Formula	Space group	Case	Theory	Formation enthalpy [eV]
ordered Ge$_{1.25}$Si$_{0.75}$C	Pm	neutral C monovacancy (V$_{C}$) (site 4 of 4), 24-atom simulation cell, with respect to the elemental phases	PBE	-0.89